Q: What does PBEsol on r2SCAN geometries give for Ag diffusing by the vacancy mechanism in NiAl (#221) (on the Ni sublattice, in a pair with one Ni vacancy) (remark: not checked against measurements; an upper bound; activation energies built on it missed their lab check)?
A: The E_m (3D) is 2.64 eV and the E_saddle,max (solute hops) − E_min (solute–vacancy pair) is 2.04 eV.

Task: estimate the HSE06 hybrid DFT result for F_O in amorphous In-Ga-Zn-O (In:Ga:Zn = 2:1:3) (O site originally coordinated by two Zn at 1.94 and 1.97 Å and two In at 2.12 and 2.27 Å) (remark: a learned potential made the glass; not checked against measurements; one site in one model).
Answer: V_O filling energy per ½F2 (charge 0 vacant, +1 occupied, ε_F at the CBM, negative if energy is released) -4.18 eV and V_O filling energy per ½F2 (charge +2 vacant, +1 occupied, ε_F at the CBM, negative if energy is released) -3.87 eV

Q: What does r2SCAN+SOC give for LiPd2Sn (#225) (remark: not checked against measurements; the lattice has imaginary phonons at 295 K in one or more functionals)?
A: The (ħω_p)² is 57.4 eV².

Task: estimate the r2SCAN+rVV10 result for substitutional vanadium on the W site in 2H-WS2.
Answer: Bader charge on V for defect charge state q = -1 1.44 e